Calculated properties

| Crystal | Symmetry | Case | Functional | Result |
|---|---|---|---|---|
| orthorhombic Ni2RhIr2 | Immm, orthorhombic | (017) surface plane | DFT-r2SCAN | surface formation energy 2.36 J m⁻² |
| monoclinic MoZnGa2Ge | C2/m, monoclinic | - | DFT-r2SCAN | net magnetic moment μ 0.00 Bohr magnetons per atom |
| monoclinic LiYVWO6 | P21, monoclinic | - | r2SCAN+U with independent particles and r2SCAN+U's gap, at long wavelengths | long-wavelength birefringence in the independent-particle approximation 0.158; static refractive index in the independent-particle approximation 2.70 |
| monoclinic CsLiGa2S2Cl4 | C2/c, monoclinic | (010) surface plane | DFT-r2SCAN | ionization energy 6.03 eV |